Computed values

A periodically ordered alloy containing 1 In_Al per 8 Al lattice sites in aluminum nitride in P6_3mc (WZ structure, P3m1 Al7InN8 cell, charge state q = 0, (10-10)[-12-10] shear loading, other σij = 0) was studied in r2SCAN meta-GGA, where its strain normal to the shear plane at 1.4% shear strain equals 0.0 %, its strain normal to the shear plane at 3.5% shear strain equals 0.1 %, its strain normal to the shear plane at 7% shear strain equals 0.4 %, its strain normal to the shear plane at 10.5% shear strain equals 0.9 %, its strain normal to the shear plane at 14% shear strain equals 1.5 % and its strain normal to the shear plane at 17.5% shear strain equals 2.1 %.
Within optB88-vdW//r2SCAN+rVV10, the reaction Hf(OtBu)4 → C16H35HfO4* + H* (by C-H scission; Hf(OtBu)4 = tetrakis(tert-butoxo)hafnium) at a full inhibitor layer of butylphosphonic acid (bound by BuPO3H2 → PC4H10O3* + ½ H2; 5.4 per nm²) on bare W(110) surface (1.48 nm² supercell) (remark: not checked against measurements; a surface atom is drawn up, over an unknown barrier; from a constrained structure, not a true saddle) is found to have a TS energy relative to separated reactants of 6.83 eV, an activation barrier from the adsorbed state of 8.04 eV and a ΔE‡ shift of the TS level by the inhibitor (inhibited − uninhibited, best site on each) of 9.18 eV.
the gas-phase ion-pair formation e⁻ + P2 → P⁺ + P⁻ + e⁻ (parent molecule: diphosphorus) was studied in r2SCAN-D4//ωB97X-D3(BJ) (remark: not checked against measurements), where its 0 K thermochemical threshold energy equals 14.67 eV.
a pair of neutral Ni and Ga atoms in vacuum (lowest-energy state found, ratio of the interatomic potential to the unscreened nuclear repulsion) was studied in scalar-relativistic r2SCAN (remark: not checked against measurements), where its Coulomb screening factor for atoms 2 Å apart equals -0.000292.
Within r2SCAN+rVV10, the reaction O-Ga(NMe2)2* + H2O → O-Ga(NMe2)(OH)* + HNMe2 (co-reactant's ligand exchange; following O-H* + Ga(NMe2)3 → O-Ga(NMe2)2* + HNMe2; the grafted Ga is bonded to one O and one OH of the surface) on amorphous InGaZnO4 with 6.9 OH per nm² (1.16 nm² cell) (remark: one patch of a glass that a learned potential made) is found to have a TS distance between the H and N atoms that become bonded of 1.32 Å, a TS distance between the Ga and O atoms that become bonded of 2.14 Å, a R(O-H) in the transition-state geometry, bond broken of 1.20 Å, a R(Ga-N) in the transition-state geometry, bond broken of 1.97 Å and a lower bound on the imaginary frequency of the transition state of 918 cm⁻¹.
The C_O defect in alpha-alumina in R-3c (charge -1, spin 1/2, about C2 symmetry, nucleus: O with 4 Al at 1.85 to 1.96 Å, 2.73 Å from the atom with the most spin, mean of 2 alike) was studied in PBEsol on HSE06 geometries, where its ¹⁷O hyperfine coupling (Axx + Ayy + Azz)/3 equals -28.8 MHz, its anisotropic ¹⁷O hyperfine coupling constant b (A∥ = a + 2b) equals -6.12 MHz, its quadrupolar coupling constant χ of oxygen-17 equals 2.17 MHz and its spin density integrated over the atom's Voronoi cell equals 0.044 electrons.
A Cl atom (in ClMoO; bonded to Mo) of reacted MoOCl4 (split into ClMoO (on Ru) and 3 × Cl (on Ru)) on bare Ru(0001) (coverage 0.99 per nm²) was studied in r2SCAN on r2SCAN+rVV10 geometries (remark: other products may be lower), where its Bader charge on Cl in the ground state equals -0.56 e, its Q_Bader of Cl (final state, incl. core-hole charge) equals 0.02 e and its adsorbate's uptake of Bader electrons in response to core ionisation (overstates the charge transfer) equals 0.81.
An O atom (in C5HF6O2; bonded to C, and to Si of the surface) of reacted hexafluoroacetylacetone (enol) (split into C5HF6O2 (on Si) and H (on O)) on dried amorphous SiO2 surface with strained, exposed Si and a free OH density of 1.4 nm⁻² (θ = 0.69 nm⁻²) was studied in PBEsol ΔSCF on r2SCAN+rVV10 geometries (remark: its lab check passed, but had no case like this; one small patch, and a learned potential made the glass; the surface is metastable, as it has a lower form; other products may be lower), where its O 1s BE (vs. E_vac of the adsorbate-free surface, one-point calibration to experiment) equals 539.40 eV and its EB(O 1s) − EB(substrate O 1s) equals 1.23 eV.
Within r2SCAN on r2SCAN+rVV10 geometries, a surface Hf atom (bonded to 6 O, and to N of the adsorbate; 1.8 Å below the adsorbate-free surface's top heavy atom) beside intact adsorbed NMe3 on surface-hydroxylated m-HfO2(-111) (2.3 OH_t and 2.3 OH_br per nm²) (θ = 0.76 nm⁻²) is found to have a Bader charge on Hf in the ground state of 2.64 e and a Q_Bader of Hf (final state, incl. core-hole charge) of 2.77 e.
a 5-layer stack of BN in Ab Bc Ca Ac Ca stacking (sites lettered from the bottom, anions in capitals) was studied in HSE06 on r2SCAN+rVV10 geometries (remark: not checked against measurements), where its vacuum-aligned VBM at K (upper-side vacuum) equals -6.392 eV, its layer-projected weight of the valence band maximum (VBM) on layer 1 from the bottom equals 100 %, its layer-projected weight of the valence band maximum (VBM) on layer 2 from the bottom equals 0.00 %, its layer-projected weight of the valence band maximum (VBM) on layer 3 from the bottom equals 0.00 %, its layer-projected weight of the valence band maximum (VBM) on layer 4 from the bottom equals 0.00 % and its layer-projected weight of the valence band maximum (VBM) on layer 5 from the bottom equals 0.00 %.
phenol adsorbed on bare Mo(110) (coverage 0.89 × 10¹⁴ cm⁻², molecular state) was studied in r2SCAN+rVV10 (remark: this method missed its lab check), where its adsorption energy E_ads (negative = exothermic) equals -3.00 eV.
a Si dangling bond back-bonded to three N atoms near the interface of Si3N4 on the polar faces of GaN (5.1 Å into the amorphous Si3N4 from interface 2, the N face, (000-1), of GaN against Si3N4, total charge 0, reaction: Si• + HF → Si-F + H) was studied in r2SCAN+rVV10 + transition-state theory with a kT/h prefactor (remark: one path at one site in one model; a higher saddle may be missing; more than one step, with one saddle converged; not checked against measurements), where its log10 of the reverse-reaction rate per second with zero-point vibrational energy correction, 125 °C equals 6.4 and its log10 of the reverse-reaction rate per second with zero-point vibrational energy correction, 400 °C equals 9.3.
the reaction CrOF4(g) + e⁻ → CrOF3⁻(g) + F(g) was studied in r2SCAN-D4//ωB97X-D3(BJ) (remark: not checked against measurements), where its 0 K thermochemical threshold energy equals -0.96 eV.
indium-doped Ga0.75Sc0.25N, hexagonal BN-like polymorph with planarity enforced, 4.17% cation-site doping (zero stress, one Ga34Sc12In2N48 special quasirandom structure (SQS)) was studied in HSE06 on r2SCAN+rVV10 geometries (remark: this method missed its lab check), where its calculated electronic band gap (counting any defect levels) equals 2.7 eV.
CH3NH2(ads) → CH3(ads) + NH2(ads) on NbSi2(10-12) with Si termination was studied in optB88-vdW//rev-vdW-DF2 (remark: not checked against measurements; the surface itself rearranges), where its ΔE of reaction with adsorbates at infinite separation equals -1.32 eV.
Within rev-vdW-DF2 on r2SCAN+rVV10 geometries, a free-standing graphene sheet with one Se atom on it and a V6 pore (one missing hexagon) whose 6 edge atoms are replaced by N (remark: barely checked against measurements) is found to have an energy required to remove the atom from its most stable site to the free-atom state of 2.16 eV.
Within PBE0-D3(BJ)//ωB97X-D3(BJ), cleavage of the GeClBr–Br bond in gas-phase GeClBr2 (remark: not checked against measurements) is found to have a BDE(0 K) of 1.57 eV.
Within harmonic transition-state theory on r2SCAN+rVV10//rev-vdW-DF2, the elementary step Al(N(CH3)2)(C2H5)* → Al(C2H5)* + N(CH3)2* over γ-TiAl(110) with Al termination (remark: the same calculation in rev-vdW-DF2 missed its lab check on barriers; the slab's lower magnetic state isn't used) is found to have a 200 °C forward rate constant, log10(k/s⁻¹) of 5.2, a 300 °C forward rate constant, log10(k/s⁻¹) of 6.6, a 400 °C forward rate constant, log10(k/s⁻¹) of 7.7 and a log₁₀(k_−1/s⁻¹), reverse step, per site with θ = 1 for each reacting adsorbate, T = 300 °C of 8.2.
Within r2SCAN with HSE06 band edges, the Ru_i defect in hexagonal lanthanum oxide in P-3m1 (μi = μi(pure element) for every species) (remark: a lower state may be missing; not checked against measurements) is found to have a ΔHf (EF = E_VBM + Eg/2) of 3.24 eV and a most stable charge state with the Fermi level at midgap of 2 e.
Within r2SCAN meta-GGA, P trapped at a vacancy of Ir in IrAl in Pm-3m (remark: not checked against measurements; the real crystal is probably full of vacancies, unlike this ideal one; the small cell strains the interstitial, raising its energy) is found to have a log₁₀(N_vac/N_host) for a trapped P fraction of 0.5 at T = 100 °C of -53.1, a log₁₀(N_vac/N_host) for a trapped P fraction of 0.5 at T = 400 °C of -29.5 and a log₁₀(N_vac/N_host) for a trapped P fraction of 0.5 at T = 800 °C of -18.6.
Within PBEsol on HSE06 geometries, a vacancy of O in monoclinic ZrO2 in P21/c (charge -1, spin 1/2, on the O site with 4 Zr at a mean 2.21 Å, about C1 symmetry, nucleus: Zr with 6 O at 2.10 to 2.29 Å, with the most spin) (remark: hardly checked against measurements for such a metal; the orbital term is left out, and may be large; the isotropic part lacks core polarization) is found to have an axial hyperfine parameter b of ⁹¹Zr (defined by A∥ = a + 2b) of -7.67 MHz.
Within harmonic transition-state theory on RPBE//rev-vdW-DF2, loss of one Cl atom from adsorbed SiClF3 to the surface, forming SiF3* and Cl*, on Si-terminated WSi2(112) in the tetragonal phase is found to have a log₁₀(k_−1/s⁻¹), reverse step, per site with θ = 1 for each reacting adsorbate, T = 300 °C of -4.6 and a log10 of the reactive sticking coefficient at 300 °C of -11.1.
Within B2GP-PLYP-D3(BJ)//ωB97X-D3(BJ), gaseous ZrClI (name: chloroiodozirconium) (remark: the singlet is spin-contaminated, so the true gap is probably about twice this) is found to have a singlet–triplet electronic energy gap (ES − ET) of 0.16 eV.
The reaction Zn* + 2 F* + 2 H(Me2amd)(g) → Zn vacancy + Zn(Me2amd)2(g) + 2 HF(g) (Me2amd = N,N'-dimethylacetamidinate) at a top Zn atom (originally bonded to 5 F) on ZnF2 surface with (110) orientation (1.65 nm² surface cell) was studied in RPBE//r2SCAN+rVV10 (remark: r2SCAN+rVV10 missed its lab check on which materials etch), where its ΔE_rxn per atom removed (overall reaction) equals 2.16 eV.
Within PBE0-D3(BJ)//ωB97X-D3(BJ), the gas-phase dissociative ionization e⁻ + GeF2Br → GeFBr⁺ + F + 2 e⁻ (remark: not checked against measurements) is found to have a 0 K thermochemical threshold energy of 13.36 eV.
a pair of neutral Zr and Ba atoms in vacuum (different orbitals for different spins, lowest state found) was studied in scalar-relativistic r2SCAN (remark: spin-contaminated, so the true ground state's may differ), where its net number of unpaired spins at a separation of 0.7 Å equals 2.
Within scalar-relativistic r2SCAN, a pair of neutral Si and Y atoms in vacuum (lowest electronic state found, positive when Y carries the partial positive charge) is found to have a dipole moment function μ(R) at R = 1.1 Å of 3.48 D, a dipole moment function μ(R) at R = 1.2 Å of 3.74 D, a dipole moment function μ(R) at R = 1.3 Å of 1.82 D, a dipole moment function μ(R) at R = 1.4 Å of 2.04 D, a dipole moment function μ(R) at R = 1.5 Å of 2.03 D and a dipole moment function μ(R) at R = 1.6 Å of 1.60 D.
the reaction Co(acac)3(g) + 3/2 SiH3Cl(g) → CoSi(s) + 9/4 CH3CHCHC(CH3)O(g) + 1/2 SiHCl3(g) + 15/4 CO(g) + 7/2 H2(g) (acac: acetylacetonate) was studied in ωB97M-V with measured sublimation enthalpies and rev-vdW-DF2's formation energy of the solid (remark: this method missed its lab check), where its enthalpy change of the reaction at 298 K equals 2.74 eV.
Within B2GP-PLYP-D3(BJ)//ωB97X-D3(BJ), the PF3⁻ + Ni(PF3) fragmentation channel in DEA to gaseous Ni(PF3)2 (remark: not checked against measurements) is found to have a 0 K thermochemical threshold energy of 2.17 eV.
the gas-phase reaction Fe(PF3)5 → Fe(PF3)4 + PF3 was studied in a collision-limit estimate on r2SCAN-D4//PBE0-D3(BJ) (remark: not checked against measurements), where its log10 of an upper bound on the high-pressure rate constant in s⁻¹ at 200 °C equals 0.3, its log10 of an upper bound on the high-pressure rate constant in s⁻¹ at 300 °C equals 3.9 and its log10 of an upper bound on the high-pressure rate constant in s⁻¹ at 400 °C equals 6.4.
Within r2SCAN+rVV10//rev-vdW-DF2, the dissociation step *Sc(C2H4)Br2 → *ScBr2 + *C2H4 on the (111) facet of Al3Sc terminated by both Al and Sc (remark: this method puts whole depositions too far uphill) is found to have a ΔE of reaction with adsorbates at infinite separation of -0.03 eV.
gaseous TiF(OH)3⁺ (doublet, cation of: fluorotrihydroxotitanium) was studied in ωB97X-D3(BJ), where its R_Ti–F equals 1.730 Å, its min. Ti-O distance (centre to ligand) equals 1.725 Å, its maximum Ti–O distance (central atom to ligand) equals 2.108 Å, its smallest angle subtended at titanium by its fluorine and oxygen neighbours equals 104 deg, its maximum F-Ti-O angle equals 114 deg and its smallest ∠(O–Ti–O) equals 101 deg.